Simulation summary

Compound; Space group; Case; Method; Result
Sc3AsS2Se4; Cm; +2.25% uniaxial strain along [010]; r2SCAN+D3(BJ); "E_strain 3.644 meV atom⁻¹; applied uniaxial stress (σ > 0 for tension) 2.262 GPa"
BZO; I4/mcm, no. 140; (001) biaxial strain, ε = -1.5%; r2SCAN-L; "E_strain 7.041 meV atom⁻¹; avg. in-plane stress (+ = tension) -4.647 GPa"